{"formula": "orthorhombic La2Ag3Zn2", "sg": "Cmcm", "xc": "DFT-r2SCAN", "optical reflectivity R at 450 nm [%]": 56, "optical reflectivity R at 550 nm [%]": 61, "optical reflectivity R at 633 nm [%]": 62, "optical reflectivity R at 650 nm [%]": 62}
{"formula": "Sr2Ni2Ir", "sg": "C2/c", "xc": "DFT-r2SCAN", "optical reflectivity R at 450 nm [%]": 46, "optical reflectivity R at 550 nm [%]": 46, "optical reflectivity R at 633 nm [%]": 48, "optical reflectivity R at 650 nm [%]": 49}
{"formula": "Ca3SiN", "sg": "Pm-3m", "xc": "DFT-r2SCAN", "optical reflectivity R at 450 nm [%]": 25, "optical reflectivity R at 550 nm [%]": 18, "optical reflectivity R at 633 nm [%]": 11, "optical reflectivity R at 650 nm [%]": 11}
{"formula": "tetragonal Ti3Ru4Al", "sg": "I4/mmm", "xc": "DFT-r2SCAN", "optical reflectivity R at 450 nm [%]": 58, "optical reflectivity R at 550 nm [%]": 59, "optical reflectivity R at 633 nm [%]": 56, "optical reflectivity R at 650 nm [%]": 56}
{"formula": "trigonal LaMgPt2Ga2", "sg": "P-3m1", "xc": "DFT-r2SCAN", "optical reflectivity R at 450 nm [%]": 39, "optical reflectivity R at 550 nm [%]": 46, "optical reflectivity R at 633 nm [%]": 57, "optical reflectivity R at 650 nm [%]": 58}
{"formula": "orthorhombic ScZn2Ge2", "sg": "Cmcm", "xc": "DFT-r2SCAN", "optical reflectivity R at 450 nm [%]": 61, "optical reflectivity R at 550 nm [%]": 62, "optical reflectivity R at 633 nm [%]": 61, "optical reflectivity R at 650 nm [%]": 61}
{"formula": "Mg8Pd2Bi", "sg": "C2/m", "xc": "DFT-r2SCAN", "optical reflectivity R at 450 nm [%]": 68, "optical reflectivity R at 550 nm [%]": 71, "optical reflectivity R at 633 nm [%]": 71, "optical reflectivity R at 650 nm [%]": 71}
{"formula": "orthorhombic SrCa2Zn4", "sg": "Immm", "xc": "DFT-r2SCAN", "optical reflectivity R at 450 nm [%]": 68, "optical reflectivity R at 550 nm [%]": 70, "optical reflectivity R at 633 nm [%]": 76, "optical reflectivity R at 650 nm [%]": 75}